First-principles data

rhombohedral Te₂Se (space group R3m, no. 160), isolated sheet, 1 layer by r2SCAN+D4 (remark: doubtful) → electron affinity 4.93 eV
monoclinic La₈Sb₂Te₄SeS (space group C2/m, no. 12) by PET-MAD-S 1.6 (machine-learned potential) → energy of formation -1.90 eV per atom